DFT results

Calculations on a surface Ru atom (bonded to 9 Ru, and to Cl of the adsorbate; level with the adsorbate-free surface's top heavy atom; one of 3 alike) beside intact adsorbed SiHCl3 on pristine ruthenium (0001) substrate (areal coverage of 0.99 per square nanometer) with r2SCAN ΔSCF on r2SCAN+rVV10 geometries (remark: its lab check passed, but had no case like this; at best metastable, as a reacted form is lower) yield a core-level Ru 3d5/2 binding energy (from the Fermi level, calibrated to one measured line) of 279.66 eV, a core-level Ru 3d5/2 binding-energy shift (relative to the substrate's own line) of -0.33 eV, an initial-state part of the Ru 3d5/2 shift (relative to the substrate's own line) of -0.27 eV and a final-state (screening) part of the Ru 3d5/2 shift (relative to the substrate's own line) of -0.06 eV.